First-principles data

RPBE//rev-vdW-DF2 gives the surface step Mo(CO)₅* → Mo(CO)₄* + CO* on molybdenum/silicon-terminated tetragonal MoSi₂(110) (remark: a pose with a barely broken bond is lower; the barrier may be far too high, as the path may not begin at the reactant's lowest pose; no saddle, as the path falls straight to the products) a peak energy of the proposed reaction pathway with respect to the adsorbed reactant of 0.07 eV.
rev-vdW-DF2 gives the reaction Al(MeCp)(CH3)2* → Al(CH3)2* + (MeCp)* on Al-terminated D023-ZrAl3(110) (remark: this method missed its lab check; no saddle, as the path falls straight to the products) a peak energy of the proposed reaction pathway with respect to the adsorbed reactant of 0.10 eV and a highest energy on the proposed pathway, relative to the vapour-phase reactant of -1.48 eV.
optB88-vdW//rev-vdW-DF2 gives Al(CH₃)₃* dissociation into Al(CH₃)₂* and CH₃* on Al-precovered Ru(101̄5) (5.9 Al/nm²) (in-plane cell area 1.35 nm²) (remark: the same calculation in rev-vdW-DF2 missed its lab check on clean surfaces' barriers; an adsorbed state may be short-lived; it may split as it lands; no saddle, as the path falls straight to the products; further bonds break past the saddle) a peak energy of the proposed reaction pathway with respect to the adsorbed reactant of 0.13 eV.
RPBE//rev-vdW-DF2 gives the reaction OOH* → OH* + O* on Pt(111) (remark: no saddle was found on the path) a peak energy of the proposed reaction pathway with respect to the adsorbed reactant of 0.01 eV.